First-principles data

high quartz (silica), at a pressure of 6 GPa | non-SCC DFTB (tight binding) | H − H(I4/mmm): -150.8 meV per atom
λ-tantalum pentoxide, at a pressure of 10 GPa | r2SCAN (remark: doubtful: it includes the strain energy of another functional's geometry) | H − H(I4/mmm): -542.8 meV per atom